Computed values

When Li in solid solution in CZr [Fm-3m, No. 225] (rich limits set by the pure elements or spontaneous vacancies, ignoring other compounds) is calculated with DFT-r2SCAN (remark: this method missed its lab check), the equilibrium activation energy Q for diffusion via Zr vacancies in the Zr-rich limit, measured from its lowest-energy site is 11.36 eV and the equilibrium Ea for Zr-vacancy-assisted diffusion from the ground-state site, C-rich is 9.07 eV.
We ran PBEsol on r²SCAN geometries on dissolved Sc in ZrN [Fm-3m] (rich limits set by the pure elements or spontaneous vacancies, ignoring other compounds) (remark: the same calculation in r2SCAN missed its lab check) and found that its equilibrium activation energy Q for diffusion via Zr vacancies in the Zr-rich limit, measured from its lowest-energy site is 7.52 eV and its equilibrium Ea for Zr-vacancy-assisted diffusion from the ground-state site, N-rich is 4.55 eV.